First-principles data

tetragonal HfMnCu2S4 in I-42m, #121 / r2SCAN meta-GGA / Mn spin moment magnitude (with SOC): 4.14 μB
SrZn2Ge2 in I4/mmm / r2SCAN meta-GGA / NN Ge–Ge separation: 2.53 Å / nearest-neighbour bond length d(Zn–Ge): 2.58 Å / nearest-neighbour bond length d(Sr–Ge): 3.35 Å
Sc13Al2 in P-1 / r2SCAN meta-GGA / Js: 0.022 T / spin polarization at the Fermi level: -1 %
monoclinic Ga2Zn3Ni4 in C2/m, #12 / r2SCAN meta-GGA / plasma frequency ωp: 5.99 eV / vF,rms: 6.91 ×10⁵ m/s / ρ0 × λ: 10.5 ×10⁻¹⁶ Ω m² / minimum unscreened plasma frequency: 4.73 eV / maximum plasma frequency: 7.29 eV / ρλ product along the best axis: 7.29 ×10⁻¹⁶ Ω m²
tetragonal Ag8Cu4Sr in I4/mmm, #139 / r2SCAN meta-GGA / small-sphere absorption in water over the 400–700 nm range: 32 μm²/μm³ / small-sphere absorption in water over the 700–1350 nm range: 2.0 μm²/μm³
tetragonal AmFe2RaO5 in P4/nmm, #129 / HSE06 hybrid DFT / calculated Eg (direct): 2.32 eV
monoclinic Re3K2C2N2Se5 in P21/c, #14 / r2SCAN meta-GGA / number of 2p electrons per nitrogen atom in filled states: 3.6 / DOS-weighted average of E − E_VBM over occupied N 2p states: -4.49 eV / number of 4p electrons per selenium atom in filled states: 4.4 / DOS-weighted average of E − E_VBM over occupied Se 4p states: -3.22 eV
tetragonal Rh4ScY3 in P4/mmm, #123 / r2SCAN meta-GGA / bulk elastic modulus: 124 GPa
cubic GdAgRb2Cl6 in Fm-3m, #225 / r2SCAN+rVV10 / mean Bader charge on rubidium atoms: 0.90 e / mean Bader charge on silver atoms: 0.65 e / mean Bader charge on gadolinium atoms: 2.06 e / mean Bader charge on chlorine atoms: -0.75 e
Sr4Mg3Zn2 in C2/m / r2SCAN meta-GGA / shear modulus: 12.1 GPa / E: 30.6 GPa / Poisson's ratio: 0.26 / ρ: 3.06 g cm⁻³ / bulk modulus (K): 20.7 GPa / universal anisotropy index (5G_V/GR + KV/KR − 6): 1.1
SrPd3Al5 in Cmcm / r2SCAN meta-GGA / real relative permittivity (n² − k²) at 633 nm: -11 / ε″(633 nm): 11
monoclinic ThCaRb2Se4 in P2/m, #10 / r2SCAN + SOC / VB spin splitting: 0.00 meV / valence-band spin-splitting coefficient α: 0.00 eV Å / energy separation of the spin-split conduction bands: 0.00 meV / spin-splitting coefficient α for conduction electrons: 0.00 eV Å